First-principles data

At the SevenNet-0 (machine-learned potential) level, rhombohedral Pb3MgSe2Te2 (space group R3m) shows a volume of 30.2 Å³/atom.